Calculated properties

compound & space group & case & method & remark & E_ads per Cl atom (vs. ½ Cl2, negative = exothermic, ZPE excluded) [eV] \\
\hline
Al1 Ru1 & Pm-3m, cubic & unsupported (100) film with a thickness of 1.04 nm, made, 7 atomic layers, both faces Al-terminated, with 5.6 Cl atoms/nm² adsorbed in an ordered layer on the top face & r2SCAN & not checked against measurements & -2.53 \\
CoSi2 & Fm-3m & free-standing 0.61 nm thick (111) film, 6 atomic layers, both faces Si-terminated and cut 0.77 Å above the next Co layer, with 8.2 Cl atoms/nm² adsorbed in an ordered layer on the top face & RPBE on rescaled r2SCAN geometries & not checked against measurements & -1.47 \\
Al1 Ni1 & Pm-3m, cubic & unsupported (100) film with a thickness of 1.29 nm, made, 9 atomic layers, both faces Al-terminated, with 6.1 Cl atoms/nm² adsorbed in an ordered layer on the top face & RPBE on rescaled r2SCAN geometries & not checked against measurements & -2.44 \\
Mo & Im-3m, cubic & unsupported (110) film with a thickness of 1.12 nm, made, 5 atomic layers, with 7.1 Cl atoms/nm² adsorbed in an ordered layer on the top face & r2SCAN & not checked against measurements; the adsorbed atoms are so close that they probably repel and overlap & -2.86 \\
Al1 Rh1 & Pm-3m, cubic & unsupported (110) film with a thickness of 0.63 nm, made, 3 atomic layers, with 8 Cl atoms/nm² adsorbed in an ordered layer on the top face & RPBE on rescaled r2SCAN geometries & not checked against measurements; the adsorbed atoms are so close that they probably repel and overlap & -1.39 \\
MoSi2 & I4/mmm & free-standing 0.59 nm thick (101) film, 6 atomic layers, both faces Si-terminated and cut 0.99 Å above the next Mo layer, with 7.4 Cl atoms/nm² adsorbed in an ordered layer on the top face & PBEsol on rescaled r2SCAN geometries & not checked against measurements; the adsorbed atoms are so close that they probably repel and overlap & -2.41 \\